First-principles data

compound	case	functional	remark	isotropic ⁶⁹Ga hyperfine coupling [MHz]	principal ⁶⁹Ga hyperfine value (smallest in size) [MHz]	principal ⁶⁹Ga hyperfine value (middle in size) [MHz]	principal ⁶⁹Ga hyperfine value (largest in size) [MHz]
InGaZnO4 (amorphous)	Ga atom (neighbours O at 1.79, 1.87 and 1.96 Å; nearest metal Zn at 2.92 Å; 3.05 Å from the defect) with the most spin in its sphere at an O vacancy holding one H (charge 0; as H on metal; the missing O was bonded to 3 In and 1 Zn; nearest metals Zn at 1.8 Å, In at 2.2 Å, In at 2.4 Å, In at 2.6 Å and Zn at 3.0 Å)	DFT (r2SCAN)	not checked against measurements; a learned potential made the glass; it may ionize in a larger cell; this method's Ga and In couplings were 30 to 70% too small in two measured radicals; the isotropic part lacks core polarization; this form is never the stable one in HSE06	2559	2489	2491	2698